Computed values

When orthorhombic CrZrV2N4 [#47] is calculated with PET-OMat-S (machine-learned potential), the Debye temperature from elastic constants is 610.9 K. We ran r2SCAN on orthorhombic AlIn3P2As2 [#42] and found that its Debye temperature from elastic constants is 307.6 K. We ran MACE-MPA-0 (machine-learned potential) on monoclinic ZnAgCuSr2 [#8] and found that its Debye temperature from elastic constants is 185.1 K. We ran PBEsol on Ag2CdSiSeTe3 [Cm] and found that its Debye temperature from elastic constants is 174.0 K. We ran r2SCAN on cubic RhIrFeSc [#216] and found that its Debye temperature from elastic constants is 363.5 K. We ran PBEsol on orthorhombic SnNbTi2 [#63] and found that its Debye temperature from elastic constants is 368.7 K. We ran PBEsol on orthorhombic Ag5Au6Ge [#71] and found that its Debye temperature from elastic constants is 166.1 K. When HfPtPd2 [I4/mmm] is calculated with PBEsol, the Debye temperature from elastic constants is 320.4 K. When MgCdZn4S6 [Cm] is calculated with r2SCAN, the Debye temperature from elastic constants is 327.9 K. We ran rigid-ion Morse (force field) on orthorhombic Al2Sr2O5 [#46] and found that its Debye temperature from elastic constants is 414.6 K. When tetragonal ZnBeS2 [#122] is calculated with PBEsol, the Debye temperature from elastic constants is 480.9 K. When monoclinic Pb2Cd2P3Sb [#5] is calculated with PET-MAD-S 1.6 (machine-learned potential), the Debye temperature from elastic constants is 191.9 K. When monoclinic ScYC3N6 [#8] is calculated with r2SCAN, the Debye temperature from elastic constants is 578.2 K. We ran HSE06 on orthorhombic GaInAs2 [#65] and found that its Debye temperature from elastic constants is 258.0 K. When rhombohedral IrKS2 [#160] is calculated with PBEsol, the Debye temperature from elastic constants is 311.4 K. We ran PET-OMat-S (machine-learned potential) on orthorhombic NiMg2S2O2 [#65] and found that its Debye temperature from elastic constants is 525.3 K. When Sc3AsTe [P21/m] is calculated with PBEsol, the Debye temperature from elastic constants is 334.6 K. When orthorhombic PtRu2W [#63] is calculated with r2SCAN, the Debye temperature from elastic constants is 454.9 K. When monoclinic SnAgPd4 [#12] is calculated with PBEsol, the Debye temperature from elastic constants is 268.2 K. We ran r2SCAN on trigonal Hg5CdSe6 [#157] and found that its Debye temperature from elastic constants is 145.7 K. When tetragonal Ga4Zn2ZrHf [#139] is calculated with r2SCAN, the Debye temperature from elastic constants is 378.4 K. When orthorhombic CoScH3 [#63] is calculated with r2SCAN, the Debye temperature from elastic constants is 697.1 K. We ran r2SCAN on tetragonal NiCs2Cl5 [#107] and found that its Debye temperature from elastic constants is 143.2 K. When Ti2CoPd [Cmmm] is calculated with r2SCAN, the Debye temperature from elastic constants is 354.8 K.